DFT results

YGaN2 [P3m1, #156], biaxial ε∥ = -0.75%, (11-20) plane; DFT-LDA; calculated direct gap Eg,dir: 1.236 eV
AlB2-type molybdenum diboride; GGA-PBE; formation enthalpy: -0.30 eV per atom; vs measured: formation enthalpy = -96.2 kJ/mol (hexagonal, 298 K)